DFT results

DFT-r2SCAN run on cubic Y2O3 (space group Ia-3), Zr on Y's site next to interstitial O, charge +1, on the Y site with 6 O at 2.25 to 2.33 Å (remark: such values missed their lab check, which had only other elements) finished: initial-state Y 3d core-level binding energy shift relative to the pristine crystal for an atom 2.9 Å from the defect center = 0.61 eV, initial-state Y 3d core-level binding energy shift relative to the pristine crystal for an atom 3.3 Å from the defect center = 0.23 eV, initial-state Y 3d core-level binding energy shift relative to the pristine crystal for an atom 3.7 Å from the defect center = 0.23 eV, initial-state Y 3d core-level binding energy shift relative to the pristine crystal for an atom 4.5 Å from the defect center = 0.24 eV